Computed values

- MnI2 (manganous iodide) (P4/mmm, #123): LDA (remark: not the ground state) cell volume per atom 41 A^3/atom
- LaSb5O12 (R-3m, #166), +2.4% (0001) biaxial strain: revPBE calculated smallest direct gap 2.341 eV
- GaScO3 (P3m1, #156): PBE+D3(BJ) min. optical phonon freq. at Γ (imag. as negative) 97.09 cm-1, mean high-frequency relative permittivity 4.476, n_∞ (orientational average) 2.116
- double perovskite cesium sodium scandium chloride: HSE06 calculated band-gap energy 5.6 eV
- Ti3CN2 (P-3m1, #164): PBE D(E) averaged from about 0.2 eV below to about 0.2 eV above E_F 0.395 states/eV per atom, direction-averaged Drude plasma frequency 6.431 eV, in-plane Drude plasma frequency 6.399 eV, Drude plasma energy ħω_p along the c axis 6.493 eV, bulk resistivity × MFP, directional mean 7.750 10⁻¹⁶ Ω m², basal-plane ρλ 7.880 10⁻¹⁶ Ω m²
- Cs2SiF6 (cesium silicofluoride) (Fm-3m, #225): r2SCAN a 8.885 Å, density 3.863 g/cc, average nearest-neighbor distance ⟨d_NN⟩ 2.030 Å; vs expt.: a = 8.89 Å (K2PtCl6 type (J1_1))
- ordered Sc0.8Al0.2N (R-3m, #166): MACE-MPA-0 (machine-learned potential) (remark: without LO-TO splitting) highest-frequency Γ mode without LO–TO splitting 670 cm-1
- Y3Sc2GaN6 (P3m1): PET-OMat-S (machine-learned potential) min. optical phonon freq. at Γ (imag. as negative) 53.64 cm-1